{"formula": "HfZrO₄ (HZO)", "sg": "Pc, monoclinic", "case": "Y incorporated on the Hf sublattice paired with Mg incorporated on the Hf sublattice, polar orthorhombic phase, Hf and Zr in alternate (001) planes, charge 0, spin 1/2, about C1 symmetry, nucleus: Zr with 7 O at 2.05 to 2.27 Å, 2.09 Å from the atom with the most spin", "xc": "r2SCAN on HSE06 geometries", "remark": "a lower, rearranged state exists", "⁹¹Zr quadrupole coupling constant C_Q [MHz]": 25.8, "Voronoi atomic spin population ρ [electrons]": -0.014}
{"formula": "m-zirconium dioxide", "case": "Hf incorporated on the Zr sublattice paired with Ge incorporated on the Zr sublattice, charge +1, spin 1/2, about C1 symmetry, nucleus: Zr with 7 O at 2.03 to 2.22 Å, 2.22 Å from the atom with the most spin", "xc": "HSE06 hybrid DFT", "⁹¹Zr quadrupole coupling constant C_Q [MHz]": -35.8, "EFG asymmetry parameter η": 0.09, "Voronoi atomic spin population ρ [electrons]": -0.011, "PAW-sphere s spin population of the atom [electrons]": -0.002, "integrated p spin density inside the atomic PAW sphere [electrons]": -0.001, "d contribution to the site's PAW-sphere spin magnetisation [electrons]": -0.008}
{"formula": "wurtzite aluminum nitride", "case": "Zr incorporated on the Al sublattice paired with O incorporated on the N sublattice, charge 0, spin 1, about Cs symmetry, nucleus: Zr with 4 N at 2.10 to 2.69 Å and 1 O at 2.21 Å, part of the defect and with the most spin", "xc": "HSE06 hybrid DFT", "remark": "not checked against measurements; the ground state is unsure", "⁹¹Zr quadrupole coupling constant C_Q [MHz]": -11.7, "EFG asymmetry parameter η": 0.08}
{"formula": "ZrSiO4", "sg": "I41/amd", "case": "La on Zr's site next to a vacancy of O, charge 0, spin 1/2, about Cs symmetry, nucleus: Zr with 8 O at 2.10 to 2.28 Å, 3.64 Å from the atom with the most spin", "xc": "HSE06 hybrid DFT", "remark": "this charge is never the stable one", "⁹¹Zr quadrupole coupling constant C_Q [MHz]": 24.2, "EFG asymmetry parameter η": 0.60, "Voronoi atomic spin population ρ [electrons]": 0.011, "PAW-sphere s spin population of the atom [electrons]": 0.003, "integrated p spin density inside the atomic PAW sphere [electrons]": 0.001, "d contribution to the site's PAW-sphere spin magnetisation [electrons]": 0.007}